Calculated properties

When Li$_{8}$As$_{2}$Te (Immm) is calculated with r2SCAN, the net spin moment is 0.00 μ_B/atom.
We ran r2SCAN on Th$_{3}$IrC (Cmcm) and found that its net spin moment is 0.00 μ_B/atom.